Task: estimate the r2SCAN+U result for Mn3Ni2F10 (C2/m, monoclinic).
Answer: total magnetic moment per atom 0.73 Bohr magnetons per atom

Task: estimate the hybrid DFT (HSE06) result for BC2N (R3m, rhombohedral).
Answer: formation energy -0.42 eV atom⁻¹